First-principles data

LDA gives PdTe$_2$ (Pa$\bar{3}$) (remark: without LO-TO splitting) a top zone-centre optical mode of 178 cm^-1.
PET-MAD-S 1.6 (machine-learned potential) predicts that fluorite-type NiSi$_2$ (+2% biaxial strain in the (001) plane, other dimensions held) has an E$_{strain}$ of 10.99 meV/atom and a mean biaxial stress (tension positive) of 6.090 GPa.
RPBE gives rock-salt MgS (Fm-3m) (+2.25% biaxial strain in the (111) plane, other dimensions held) a calculated minimum direct energy gap of 3.444 eV.
HSE06@PBE predicts that rhombohedral LiNbO$_3$ (R3c) (+2.4% biaxial strain in the (11-20) plane, other dimensions held) has a calculated minimum direct energy gap of 5.397 eV. In experiments on unstrained LiNbO3 (R3c), the smallest direct gap is 4.3 eV (single crystal, 298 K, direct transition).
GGA-PBEsol gives ScAg$_2$ (I4/mmm) (on the lattice of ScCu2) a calculated band gap of 0.00 eV.
GGA-PBEsol gives Ag$_2$Ge$_2$O$_3$ (R$\bar{3}$m) (at 1.5 GPa) (remark: without LO-TO splitting) a top zone-centre optical mode of 656 cm^-1.
GGA-PBEsol gives ordered W$_{0.8}$Mo$_{0.2}$ (C2/m) an a of 12.98 angstrom, a lattice parameter b of 4.450 angstrom, a length of lattice vector c of 2.737 angstrom, a ρ of 17.64 g/cm³, a mean NN distance of 2.725 angstrom and an interaxial angle β in the conventional cell of 98.00 degrees.
HSE06 predicts that α-quartz GeO2 (P3121) has a calculated band gap of 5.34 eV. Experimentally, it has a band gap of 6.6 eV (hexagonal, quartz type).
GGA-PBEsol gives InGaPAs (Pmm2) a volume per atom of 23.9 Å³ per atom.
GGA-PBE gives Na$_2$Be$_3$S$_4$ (P$\bar{6}$m2) (+1.2% biaxial strain in the (0001) plane) a calculated minimum direct energy gap of 2.429 eV.
MACE-MPA-0 (machine-learned potential) gives BaHgO2 (R-3m) a bulk modulus K of 51 GPa.
r²SCAN gives In$_3$GaSbAs$_3$ (Pmm2) (remark: without LO-TO splitting) a top zone-centre optical mode of 235 cm^-1.